Calculated properties

We ran HSE06 on the (311) surface of Pt3Al (Pm-3m) (3.5 Å film) (remark: doubtful: the cells may differ in a second way, such as a distortion that only some of them made, so their differences needn't come from the stated change) and found that its workfunction is 5.1 eV.